{"formula": "layer of atomic O on the Si-terminated C54-TiSi2(111) surface", "case": "axes a < b < c, 10.3 O atoms/nm²", "xc": "r2SCAN+rVV10 on rescaled rev-vdW-DF2 geometries", "remark": "the same calculation in rev-vdW-DF2 missed its lab check on pure metals; the clean surface is partly reconstructed; metastable, as a structure with one of the layer's atoms under the surface lies lower", "mean adsorption energy per O atom (O taken from gaseous H2O minus H2, negative if exothermic) [eV]": -1.37}
{"formula": "layer of atomic O on the Rh(100) surface", "case": "10.4 O/nm²", "xc": "rev-vdW-DF2", "remark": "this method missed its lab check on pure metals; the layer reconstructs the surface, and other reconstructions may be lower", "mean adsorption energy per O atom (O taken from gaseous H2O minus H2, negative if exothermic) [eV]": 0.57}
{"formula": "a layer of atomic O on the Ni-terminated δ-Ni2Si(100) surface", "case": "axes b < a < c, 9.6 O atoms/nm²", "xc": "rev-vdW-DF2", "remark": "this method missed its lab check on pure metals; the clean slab may be magnetic; metastable, as a structure with another adatom moved lies lower", "mean adsorption energy per O atom (O taken from gaseous H2O minus H2, negative if exothermic) [eV]": 0.11}
{"formula": "a layer of atomic O on the Al/Sc-terminated Al3Sc(111) surface", "case": "4.6 O atoms/nm²", "xc": "RPBE on rescaled rev-vdW-DF2 geometries", "remark": "the same calculation in rev-vdW-DF2 missed its lab check on pure metals", "mean adsorption energy per O atom (O taken from gaseous H2O minus H2, negative if exothermic) [eV]": -1.89}
{"formula": "a layer of atomic O on the Al/Ir-terminated IrAl(110) surface", "case": "9.8 O atoms/nm²", "xc": "BEEF-vdW on rescaled rev-vdW-DF2 geometries", "remark": "the same calculation in rev-vdW-DF2 missed its lab check on pure metals", "mean adsorption energy per O atom (O taken from gaseous H2O minus H2, negative if exothermic) [eV]": -0.37}
{"formula": "a layer of atomic O on the Al-terminated θ-CuAl2(001) surface", "case": "5.5 O atoms/nm²", "xc": "RPBE on rescaled rev-vdW-DF2 geometries", "remark": "the same calculation in rev-vdW-DF2 missed its lab check on pure metals", "mean adsorption energy per O atom (O taken from gaseous H2O minus H2, negative if exothermic) [eV]": -1.89}